First-principles data

* RbLiSO₄ (lithium rubidium sulfate) [P2₁/c, No. 14]: r²SCAN Rb-site Vzz -2.53 ×10²¹ V/m², quadrupole asymmetry parameter for rubidium 0.77, modulus of the rubidium nuclear quadrupole coupling e²Qq/h 8.16 MHz, highest-frequency Rb NQR line 4.46 MHz, Li-site Vzz 0.052 ×10²¹ V/m², quadrupole asymmetry parameter for lithium 0.40
* SrPt₂GeSi [P4/nmm, No. 129]: r²SCAN ⟨q_Bader⟩(Sr) 1.41 e, ⟨q_Bader⟩(Pt) -1.29 e, ⟨q_Bader⟩(Ge) 0.28 e, ⟨q_Bader⟩(Si) 0.89 e